First-principles data

Q: What does DFT-r2SCAN give for GaIrTi6 [Pm-3, cubic]?
A: The sizes of spin moments (with spin-orbit coupling, Ti) is 0.46 μB and the net spin moment (with spin-orbit coupling) is 3.79 μB per formula unit.

Q: What does DFT-r2SCAN give for Ag2La [Imma, orthorhombic]?
A: The resistivity times mean free path along worst axis is 19.0 ×10⁻¹⁶ Ω m².

Q: What does DFT-r2SCAN give for AlPdNi6 [P4/mmm, tetragonal]?
A: The states at the Fermi level is 0.94 per eV per atom.

Q: What does DFT-r2SCAN give for V2NiS4 [Fd-3m, cubic]?
A: The nearest neighbours (Ni–S) is 2.18 Å and the nearest neighbours (V–S) is 2.41 Å.

Q: What does DFT-r2SCAN give for InCuBaP2 [C2/m, monoclinic]?
A: The hole mass (along b) is 0.23 m_e, the hole mass (normal to the ab plane) is 2.0 m_e and the hole mass (along a) is 4.2 m_e.

Q: What does DFT-r2SCAN give for ThAsO4F [C2/m, monoclinic]?
A: The quadrupole coupling size (As) is 45.2 MHz, the highest NQR line (As) is 24.2 MHz, the field gradient Vzz (F) is 3.13 ×10²¹ V/m² and the field gradient's asymmetry (F) is 0.51.

Q: What does r2SCAN+rVV10 give for platinum ditelluride [Pnma, orthorhombic]?
A: The formation energy is -0.34 eV per atom.
Measurements on PtTe2 (P-3m1) find a formation enthalpy of -14 kcal/mol (298 K).

Task: estimate the DFT-r2SCAN result for Ni4Sr3Sb4 [I-43m, cubic].
Answer: reflectance (450 nm) 37 %, reflectance (550 nm) 44 %, reflectance (633 nm) 42 % and reflectance (650 nm) 43 %

Task: estimate the r2SCAN shifted to the HSE06 gap result for Li3GaAl2O6 [C2/m].
Answer: refractive index at long wavelengths 1.72, electronic permittivity 2.96, refractive index at 589 nm 1.73, birefringence at long wavelengths 0.037, birefringence at 589 nm 0.039 and Abbe number 76

Task: estimate the DFT-r2SCAN result for LaYIr2Al [Imm2].
Answer: unscreened plasma energy of free electrons 2.88 eV, least unscreened plasma energy over polarisations 1.88 eV, lowest plasmon 12.62 eV, sunlight absorbed by an opaque piece 46 %, daylight through a 10 nm film 33 % and width of hyperbolic range 0.00 eV

Task: estimate the DFT-r2SCAN result for CrAsS [Pca21].
Answer: electrons per atom (filled shells, S 3p) 4.6 and band centre from the valence band top (filled shells, S 3p) -3.74 eV

Task: estimate the r2SCAN+rVV10 result for TiY2Rb3Te6 [C2/m, monoclinic].
Answer: mean Bader charge (Rb) 0.77 e, mean Bader charge (Y) 1.87 e, mean Bader charge (Ti) 1.50 e and mean Bader charge (Te) -1.26 e